Calculated properties

crystal	case	functional	remark	quadrupole coupling C_Q of ¹⁷O [MHz]
InGaZnO4 with an amorphous structure	O atom (bonded to 3 In and 1 Zn; 3.28 Å from the defect) at an O vacancy holding one H (charge +1; as H on metal; the missing O was bonded to 1 Ga and 3 Zn; nearest metals Zn at 1.8 Å, Zn at 1.9 Å, Zn at 2.6 Å, Ga at 3.0 Å and In at 3.4 Å)	HSE06 on r²SCAN geometries	such values missed their lab check; a learned potential made the glass	-3.39